[HSE06] Al28.57Mg14.29O57.14 glass (at.%), C_i center (remark: this method missed its lab check; a learned potential made the glass; only 2 of 6 sites gave a value): standard deviation of the vertical +2 → +3 trap level above the valence band edge, taken over sites = 0.12 eV, standard deviation of the vertical +2 → +1 trap level above the valence band edge, taken over sites = 0.16 eV
[r2SCAN+rVV10] amorphous Ta59Nb22Zr10Ga9 oxide (remark: a learned potential made the glass): mean Born effective charge of gallium = 3.46 e, mean Born effective charge of niobium = 6.12 e, mean Born effective charge of oxygen = -2.48 e, mean Born effective charge of tantalum = 6.17 e, mean Born effective charge of zirconium = 5.36 e
[r2SCAN] In40O60 glass (at.%), Si_O center, averaged over sites (remark: the same calculation in HSE06 failed its lab check; a learned potential made the glass; only 1 of 5 sites gave a value): (2+/0) thermodynamic transition level above the valence band edge = 1.95 eV
[r2SCAN+rVV10] (Al2O3)0.639(SiO2)0.361 glass (remark: a learned potential made the glass; this method failed its lab check; its conductivities tend to be low): Allen–Feldman thermal conductivity κAF at T = 600 K = 1.68 W/m-K
[r2SCAN+rVV10] amorphous Si69Al31 oxide (remark: a learned potential made the glass; the cells have voids): mean Born effective charge of aluminum = 2.65 e, mean Born effective charge of oxygen = -1.63 e, mean Born effective charge of silicon = 3.17 e
[r2SCAN with HSE06's shift] Si10Sb30Se60 glass (at.%) (remark: a learned potential made the glass): index of refraction at 1550 nm = 2.923
[r2SCAN] glassy Al90La10 (at.%) (remark: a learned potential made the glass): harmonic specific heat at 100 K = 0.344 J g⁻¹ K⁻¹, harmonic specific heat at 150 K = 0.467 J g⁻¹ K⁻¹, harmonic specific heat at 200 K = 0.534 J g⁻¹ K⁻¹, harmonic specific heat at 250 K = 0.571 J g⁻¹ K⁻¹, harmonic specific heat at room temperature = 0.594 J g⁻¹ K⁻¹, harmonic specific heat at 400 K = 0.618 J g⁻¹ K⁻¹
[r2SCAN+rVV10] (La2O3)0.25(SrO)0.437(ZrO2)0.212(HfO2)0.1 glass (remark: a learned potential made the glass; this method failed its lab check; its conductivities tend to be low): Allen–Feldman thermal conductivity κAF at T = 100 K = 0.421 W/m-K, Allen–Feldman thermal conductivity κAF at T = 150 K = 0.544 W/m-K, Allen–Feldman thermal conductivity κAF at T = 200 K = 0.624 W/m-K, Allen–Feldman thermal conductivity κAF at T = 250 K = 0.676 W/m-K, Allen–Feldman thermal conductivity κAF at T = 400 K = 0.752 W/m-K, Allen–Feldman thermal conductivity κAF at T = 500 K = 0.773 W/m-K